According to r2SCAN meta-GGA, YAlTeO6 in P-31c has a formation energy of -2.62 eV atom⁻¹.